Simulation summary

amorphous InGaZnO4, Ga atom (bonded to 4 O; 3.27 Å from the defect) at an O vacancy holding two H (charge 0; as two H on metals; the missing O was bonded to 1 In, 1 Ga and 1 Zn; nearest metals Ga at 1.8 Å, Zn at 2.2 Å, In at 2.3 Å, Zn at 2.8 Å and Ga at 3.6 Å) / HSE06 on r2SCAN geometries (remark: such values missed their lab check; a learned potential made the glass; includes a lasting rearrangement of the glass) / quadrupole interaction constant C_Q of the ⁷¹Ga nucleus: -5.8 MHz